Simulation summary

Calculations on TiNbRu2 (P4/mmm) (under +1% of biaxial strain in the (001) plane) with PBE+rVV10L (remark: doubtful) yield a density of states within about 0.4 eV of the Fermi level of 0.834 states/eV per atom. With SevenNet-l3i5 (machine-learned potential), we obtain for a neutral O interstitial in Se (P3121) (27-atom cell, from the pure elements) (remark: doubtful: it includes the strain energy of another functional's geometry) a defect formation energy of 0.19 eV. Calculations on the (11-20) rhombohedral As2Ga5P3 surface (R3m) (t_film = 3.9 Å) with MACE-MPA-0 (machine-learned potential) yield a surface energy of 0.60 J/m². Calculations on tetragonal CdP2 (I4122) with PBEsol yield an elastic constant C44 of 42.28 GPa and a Poisson's ratio (Hill average) of 0.279. With HSEsol, we obtain for the (010) marcasite-type FeSe2 surface (Pnnm) (t_film = 14.5 Å) (remark: doubtful) a computed smallest direct gap of 1.270 eV. Calculations on a nanosheet of trigonal Ge2S3Se3Sn (P31m) (3-layer) with PET-MAD-S 1.6+D3(BJ) (machine-learned potential) yield a cleavage energy of 0.34 J/m². With PBE, we obtain for the (111) antifluorite Mg2Pb surface (t_film = 8.0 Å) (remark: doubtful: the gap is so narrow that the bands may be crossed or inverted) a computed smallest direct gap of 0.116 eV. Calculations on a nanosheet of BiSbTe3 with RPBE yield a computed widest gap near the Fermi level of 0.827 eV and a computed gap between filled and empty levels of 0.827 eV.